First-principles data

With r²SCAN, we obtain for Sr substituting for Ba in Ba2BiTaO6 (space group C2/m) (1 in 8) a unit-cell edge length a of 10.44 Å, a cell length b of 6.043 Å, a unit cell dimension c of 6.119 Å, an average distance from the dopant site to its 5 nearest neighbors of 2.625 Å and a volumetric strain based on volume per atom of -0.273 %.

With HSE, we obtain for Pb2HfNbO6 (space group Fm-3m) a calculated band-gap energy of 0.00 eV.

With r²SCAN, we obtain for the neutral Zn vacancy (site 3 of 3) in Ca2Au3Zn4Al (space group P-4m2) (supercell size: 30 atoms) an electronic DOS in a window of about ±0.4 eV centered on the Fermi energy of 0.393 states/eV per atom.

Calculations on TbNi2Si2 (space group I4/mmm) with HSE (remark: doubtful: the cells may be in different spin or electronic states, so their differences needn't come from the stated change) yield an electronic DOS in a window of about ±0.4 eV centered on the Fermi energy of 0.824 states/eV per atom, a spin polarization around the Fermi energy of -52.92 % and a largest local spin magnetic moment μ_spin of 6.239 μ_B.

With HSE, we obtain for a neutral Te-on-Pb antisite (site 3 of 7) in Pb7S3Se3Te (space group Cm) (42-atom cell) a calculated largest eigenvalue gap in the neighborhood of the Fermi level of 0.657 eV and a calculated energy of the lowest unoccupied state relative to the highest occupied state of 0.657 eV.

With N12, we obtain for the (001) surface of RhAg8 (space group I4/mmm) (slab thickness = 6.1 Å) a work function Φ of 4.06 eV.

With rev-vdW-DF2, we obtain for the (100) surface of URh2Ge2 (space group P4/nmm) (slab thickness = 8.3 Å) (remark: not the ground state; doubtful: it includes the strain energy of another functional's geometry) a surface energy γ of 1.43 J m-2.

Calculations on the neutral Cu vacancy in NbCuAl2 (space group P4/mmm) (32-atom supercell, referenced to the pure elements) with GGA-PBEsol yield a defect formation enthalpy ΔHf of 1.77 eV.

With r²SCAN, we obtain for the neutral Cu vacancy in gillardite (H6Cu3NiO6Cl2) (supercell size: 36 atoms) a mean outward NN displacement Δr around the defect of 0.269 Å and a largest displacement of a host atom of 0.432 Å.

Calculations on a neutral H interstitial in Cd2Zn5S7 (space group R3m) (42-atom cell) with LDA (remark: doubtful: the moment doesn't fit the electron count, so bands are partly filled on this k-mesh) yield a calculated largest eigenvalue gap in the neighborhood of the Fermi level of 1.185 eV and a calculated energy of the lowest unoccupied state relative to the highest occupied state of 0.000 eV.

Calculations on a Zr-for-Ti substitution (8-fold site) in Ti5Si3O (space group P6_3/mcm) (3.33% Zr doping) with r2SCAN+D3(BJ)-ATM yield an electronic DOS in a window of about ±0.4 eV centered on the Fermi energy of 0.503 states/eV per atom.

Calculations on a Ge-for-Al substitution in Nb6PtAl (space group Pm-3) (substitution level 1/4) with r2SCAN+SOC yield an electronic DOS in a window of about ±0.4 eV centered on the Fermi energy of 1.108 states/eV per atom.

With PET-MAD-S 1.6 (machine-learned potential), we obtain for the (110) surface of Sc5Pt4Ga (space group P4/mmm) (slab thickness = 4.6 Å) a surface energy γ of 1.16 J m-2.

With rev-vdW-DF2, we obtain for the (11-20) surface of Ba3SrPt3 (space group R-3) (slab thickness = 9.3 Å) an electronic DOS in a window of about ±0.2 eV centered on the Fermi energy of 0.549 states/eV per atom.

With mTASK, we obtain for LaAuS2 (space group C2/m) (remark: doubtful) a harmonic average of the effective mass of holes over crystal directions of 0.749 mₑ.

Calculations on Mg2ZrRh (space group I4/mmm) with r²SCAN yield a volume per atom of 19.5 Å^3/atom.